{"formula": "BaMg2Si2 (1 0 0)", "sg": "#139", "case": "13.8 Å thick film", "xc": "LDA", "calculated E_g [eV]": 0.00}
{"formula": "YScSn", "sg": "#129", "xc": "r2SCAN", "lattice parameter a [Å]": 4.418, "c lattice constant [Å]": 8.155, "crystal density [g/cm^3]": 5.270, "mean NN distance [Å]": 3.116, "shortest interatomic contact [Å]": 3.076}
{"formula": "AlB5N6", "sg": "#156", "case": "Si on the B site (site 3 of 5), 20% Si doping", "xc": "PBEsol", "calculated largest E_g near the Fermi energy [eV]": 1.172, "calculated energy gap between occupied and unoccupied states [eV]": 0.000}
{"formula": "CsTlCl2", "sg": "#160", "xc": "PET-OMat-S (machine-learned potential)", "C44 [GPa]": 7.45, "isotropic Poisson ratio (VRH)": 0.325}
{"formula": "Ti2Cu3Al", "sg": "P63/mmc", "case": "(10-10) surface, 4.3 Å film", "xc": "r2SCAN", "mean NN distance [Å]": 2.505, "geometric slab thickness excluding atomic radii [Å]": 2.998, "shortest interatomic contact [Å]": 2.381}
{"formula": "Mg2Zn3STe4 (11-20)", "sg": "#160", "case": "6.4 Å thick film", "xc": "PBEsol", "VBM depth below vacuum [eV]": 5.35}
{"formula": "Ti3Au4Al", "sg": "#139", "xc": "PBEsol+DMFT", "largest paramagnetic-state d-shell local moment at long times [μ_B]": 0.568, "maximum short-time (τ = 0) d-shell moment [μ_B]": 1.729, "mass enhancement m*/m": 1.461}
{"formula": "Zr3Pd4Ge2Si2", "sg": "C2/m", "case": "neutral Zr vacancy (6-fold site), 33-atom cell", "xc": "r2SCAN", "average outward displacement of the defect's nearest neighbors [Å]": -0.035, "maximum change in position of a host atom [Å]": 0.057}